First-principles data

r²SCAN + T-matrix and Boltzmann transport predicts that a Zn interstitial defect (Zn_i) in beta-SiC (q = +2, defect density 1×10²⁰ cm⁻³, without phonon-carrier scattering) (remark: this method missed its lab check on dopants that give free carriers; the defect's scattering is probably a little low) has a mean phonon-defect scattering rate (2 THz) of 0.59 ns⁻¹, a mean phonon-defect scattering rate (3 THz) of 4.6 ns⁻¹, a mean phonon-defect scattering rate (4 THz) of 35 ns⁻¹, a mean phonon-defect scattering rate (6 THz) of 260 ns⁻¹, a mean phonon-defect scattering rate (8 THz) of 91 ns⁻¹ and a mean phonon-defect scattering rate (12 THz) of 130 ns⁻¹.